Simulation summary

[optB88-vdW] orthorhombic MoTi₃N₂(010) surface (Imm2), thickness t = 8.3 Å: work function φ = 3.66 eV
[revPBE] rhombohedral AlGaPSb(112̄0) surface (R3m), thickness t = 4.1 Å: CBM depth below vacuum = 3.61 eV
[HSE06] hexagonal Al₃ScC₃ (P6₃/mmc): theoretical largest Eg near the Fermi energy = 0.729 eV, theoretical occupied-unoccupied gap = 0.729 eV
[LDA] α-silicon nitride, Bi(Si) (site 2 of 2), 1/12 substitution (remark: doubtful): total spin magnetic moment of the cell = 0.487 μ_B, largest local spin magnetic moment μ_spin = 0.105 μ_B
[LDA] orthorhombic MoSeTe (Pmma), 2D sheet, 2-layer stack: valence band maximum below the vacuum level = 5.07 eV
[RPBE] monoclinic SiGe₅ (P2₁): formation energy from the elements = 0.18 eV atom⁻¹
[PBEsol] AlB2-type CrB2 (P6/mmm): lattice parameter along the a axis = 2.952 Å, unit-cell parameter c = 2.949 Å, D_calc = 5.492 g/cm^3, ⟨dNN⟩ = 1.887 Å, average nearest-neighbor distance around Cr (CN = 12) = 2.254 Å [experiment: a = 2.974, c = 3.071 Å (ceramic, 298 K, X-ray powder diffraction), density 5.22 g/cm³ (pycnometry)]
[PBE] MgZrO3 (R3c), (11-20) surface, 8.0 Å film: ⟨dNN⟩ = 2.008 Å, slab thickness between the outermost nuclei = 7.255 Å, shortest interatomic distance d_min = 1.890 Å
[PBEsol] tetragonal SnGe₂N₄ (I4̄2d): B0 = 139 GPa
[PET-OMAD-S (machine-learned potential)] cubic PtSc₂Li(110) surface (Fm3̄m), thickness t = 9.2 Å: surface formation energy = 1.27 J m-2
[r2SCAN] K6Si2O7 (P21/c): lattice parameter along the a axis = 6.443 Å, b-axis lattice constant = 8.879 Å, unit-cell parameter c = 10.86 Å
[r2SCAN] tetragonal CuRuTi₂ (P4/mmm): formation energy from the elements = -0.43 eV atom⁻¹
[PBE] orthorhombic Ge₂Si(100) surface (Pmn2₁), H-passivated thin film, t = 8.0 Å: centre-to-centre vertical distance between the film's highest and lowest atoms other than hydrogen = 6.005 Å, minimum interatomic distance excluding H atoms = 2.410 Å
[PBE] In2AlPAs2 (Cm): shortest interatomic distance d_min = 2.378 Å
[HSE06@PBE] ZrNF (P21/c), (001) surface, 10.6 Å film: valence band maximum below the vacuum level = 3.68 eV
[PBE] tetragonal SnGeO₄(100) surface (P4̄2₁m), thickness t = 7.0 Å: surface formation energy = 0.89 J m-2